Calculated properties

Cu2Si2Y, (100) film, ~8 Å thick, outermost Cu replaced by Au by HSE06 hybrid DFT => DOS within ~0.2 eV of EF 0.339 states/eV per atom
AsCaCu [P6_3/mmc], Ge_As center, sublattice concentration 1/8 by PET-OMat-S (machine-learned potential) => substitution energy 1.13 eV
CaTi2O4 [Cmcm], Ba substituting for Ca, 1 in 6 by HSE06 hybrid DFT => DOS within ~0.4 eV of EF 0.038 states/eV per atom
distrontium stannate [P4_2/ncm], P_O center (site 1 of 3), sublattice concentration 1/16 by HSE06 hybrid DFT => substitution energy 7.25 eV